Simulation summary

With r2SCAN+U, we obtain for CaYNiO4 (I4mm) a net magnetic moment of 0.14 μB/atom.
With r²SCAN, we obtain for NaAlF5 (C2/c) a net magnetic moment of 0.14 μB/atom.
With r²SCAN, we obtain for NbMnFeAl (F-43m, cubic) a net magnetic moment of 1.25 μB/atom.
Calculations on Fr2AmTe3O12 (R-3m, rhombohedral) with r²SCAN yield a net magnetic moment of 0.00 μB/atom.
Calculations on BaBi(CO3)2 (C2/c, monoclinic) with r²SCAN yield a net magnetic moment of 0.00 μB/atom.
With r²SCAN, we obtain for YIr3Cu2 (P6/mmm, hexagonal) a net magnetic moment of 0.00 μB/atom.
With r2SCAN+U, we obtain for Bi2CuFeO6 (R3, rhombohedral) a net magnetic moment of 0.30 μB/atom.
Calculations on PaH3F9 (Cc, monoclinic) with r2SCAN+rVV10 yield a net magnetic moment of 0.08 μB/atom.
With r²SCAN, we obtain for La4Cu2ZnMoO12 (C2/m, monoclinic) a net magnetic moment of 0.00 μB/atom.
With r²SCAN, we obtain for Ta4CoRh5 (P-1, triclinic) a net magnetic moment of 0.00 μB/atom.
With r2SCAN+U, we obtain for Li2UPuF8 (I-4, tetragonal) a net magnetic moment of 0.00 μB/atom.
With r2SCAN+U, we obtain for NaCeScCl6 (C2/c) a net magnetic moment of 0.22 μB/atom.
With r2SCAN+rVV10, we obtain for C14H10CoN8O2 (C2/m) a net magnetic moment of 0.00 μB/atom.
Calculations on Cu3TiS4 (I-42m) with r²SCAN yield a net magnetic moment of 0.11 μB/atom.
Calculations on Mn2RuRh9 (P4/mmm) with r²SCAN yield a net magnetic moment of 0.00 μB/atom.
Calculations on ScFe4Sn6 (I-42m, tetragonal) with r²SCAN yield a net magnetic moment of 0.82 μB/atom.
With r²SCAN, we obtain for Ag(BF4)F (P4/n, tetragonal) a net magnetic moment of 0.00 μB/atom.
Calculations on Ba2NiTaO6 (Fm-3m, cubic) with r2SCAN+U yield a net magnetic moment of 0.10 μB/atom.
With r²SCAN, we obtain for V2Au3 (P4/nmm) a net magnetic moment of 0.00 μB/atom.
Calculations on MnTiSnO6 (P4_2nm, tetragonal) with r2SCAN+U yield a net magnetic moment of 0.00 μB/atom.
Calculations on Cs2RbNpBr6 (P2_1/c, monoclinic) with r2SCAN+U yield a net magnetic moment of 0.40 μB/atom.
Calculations on Na2USe3 (C2/m) with r2SCAN+rVV10 yield a net magnetic moment of 0.00 μB/atom.
Calculations on YCo2Ga3 (Cmcm, orthorhombic) with r²SCAN yield a net magnetic moment of 0.00 μB/atom.
Calculations on MnFe4 (Fmmm) with r²SCAN yield a net magnetic moment of 0.00 μB/atom.
Calculations on Ag3MgCl8 (C2/m, monoclinic) with r2SCAN+rVV10 yield a net magnetic moment of 0.00 μB/atom.
With r²SCAN, we obtain for ScCo6Zn6 (Immm, orthorhombic) a net magnetic moment of 0.67 μB/atom.
With r2SCAN+rVV10, we obtain for Cu2MnSiTe4 (I-42m, tetragonal) a net magnetic moment of 0.00 μB/atom.
Calculations on BaY2Mg9 (R-3m) with r²SCAN yield a net magnetic moment of 0.04 μB/atom.
Calculations on La2Mn12P7 (P-6) with r²SCAN yield a net magnetic moment of 0.00 μB/atom.
Calculations on PuBr3F (P1) with r2SCAN+rVV10 yield a net magnetic moment of 0.80 μB/atom.
With r²SCAN, we obtain for Y3Au (Cmcm, orthorhombic) a net magnetic moment of 0.35 μB/atom.
With r2SCAN+U, we obtain for YbMnO3 (P63cm) a net magnetic moment of 0.47 μB/atom.